Simulation summary

With SCAN, we obtain for Bi substituting for Sn in Ba2TiSnO6 in Fm-3m (1 in 4) (remark: doubtful: it includes the strain energy of another functional's geometry) a substitution energy of 3.55 eV.
With DFT-HSE06, we obtain for ordered MgTe0.25Se0.75 (11-20) in R3m, rhombohedral (8.7 Å film) an ionization potential of 6.39 eV.
With DFT-PBEsol, we obtain for Si at the N position (Si_N) in w-boron nitride in P6_3mc, hexagonal (1 in 18) a lattice constant a of 2.584 Å, a lattice constant c of 4.300 Å, a mean distance from the doped site to its 4 nearest neighbours of 1.841 Å and a change in volume per atom of 5.626 %.
With DFT (LDA), we obtain for Zr at the Ti position (Zr_Ti) in beta-titanium trichloride in P6_3/mcm, hexagonal (25% Zr) (remark: doubtful) a density of states within about 0.4 eV of the Fermi level of 0.435 states/eV per atom.
Calculations on the (110) surface of PtAu in P4/mmm (10.1 Å film) with DFT-PBE (remark: doubtful: the k-mesh, or the interpolation on it, may be too coarse) yield a density of states within about 0.2 eV of the Fermi level of 0.892 states/eV per atom.
Calculations on a 2D sheet of ordered AlSe0.5S0.5 in R3m, rhombohedral (4 layers) with r2SCAN+D3(BJ) (remark: doubtful) yield an electron affinity of 4.13 eV.
With HSE06@PBE, we obtain for ordered CdAs0.5P1.5 in C2, monoclinic a theoretical band gap of 1.34 eV.
With optB86b-vdW, we obtain for a sheet of InS in P63/mmc (4 layers) an electron affinity of 5.00 eV.